Computed values

bare α-Al2O3(0001), surface Al atom (bonded to 5 O; 1.5 Å below the adsorbate-free surface's top heavy atom) beside intact adsorbed SiHCl3, coverage 0.73 per nm² by r2SCAN+rVV10 (remark: at best metastable, as a reacted form is lower; a bond of the surface opens) => Al-O bond length (min) 1.81 angstrom, max. Al-O bond distance 1.89 angstrom